First-principles data

* Ca2MnF6 (P42/mnm): r2SCAN+U other spins edge below the valence band top 2.87 eV, other spins edge above the conduction band bottom 0.34 eV
* NaCuGaF6 (C2/c): r2SCAN+U other spins edge below the valence band top 0.54 eV, other spins edge above the conduction band bottom 2.35 eV
* Na3Y3NpTe8 (R-3m): r2SCAN+rVV10 other spins edge below the valence band top 0.18 eV, other spins edge above the conduction band bottom 0.91 eV
* Ca2MnAl2Si3O13 (P21/m): r2SCAN+U other spins edge below the valence band top 0.01 eV, other spins edge above the conduction band bottom 0.53 eV
* monoclinic Na3AlCr2Se6 (C2/m): r2SCAN meta-GGA other spins edge below the valence band top 0.09 eV, other spins edge above the conduction band bottom 0.49 eV
* Na3YPu2Se6 (C2/m): r2SCAN+rVV10 other spins edge below the valence band top 1.32 eV, other spins edge above the conduction band bottom 0.92 eV
* rhombohedral FrCr(CO3)2 (R-3): r2SCAN+U other spins edge below the valence band top 0.49 eV, other spins edge above the conduction band bottom 0.70 eV
* rhombohedral Sr3CaIrO6 (R-3c): r2SCAN meta-GGA other spins edge below the valence band top 0.17 eV, other spins edge above the conduction band bottom 2.80 eV